r2SCAN predicts that O_i near the a-Al₂O₃/bixbyite In₂O₃(001) interface (charge-dependent bonding (0: 2 Al + 1 O, -2: 3 Al), 5.0 Å within a-Al₂O₃ from interface 1) (remark: one site in one model; a metastable level in HSE06; its depth differs with its charge; the same calculation in HSE06 missed its lab check) has a transition level above valence band of bixbyite In2O3 (0/-1) of 1.51 eV and a transition level above valence band of bixbyite In2O3 (-1/-2) of 1.16 eV.